{"compound": "Lu₄O₄Se₃", "space_group": "Amm2, No. 38", "method": "r2SCAN", "energy above the convex hull [meV per atom]": 27, "crystal binding energy relative to isolated atoms [eV/atom]": 6.32, "theoretical density [g/cm3]": 8.89}